DFT results

| Compound | Symmetry | Method | Result |
|---|---|---|---|
| MgSc2Zr3N6 | #12 | r2SCAN | luminous transmittance of a 10 nm thick film 92 %; width of the energy range where the principal components of Re ε differ in sign 0.00 eV; average interband contribution to Im(ε) in the 800–2500 nm range 5.1 |
| TaMn3Pt12 | #123 | r2SCAN | mean Ta Bader volume 11.4 Å^3; mean Mn Bader volume 9.7 Å^3; mean Pt Bader volume 16.8 Å^3 |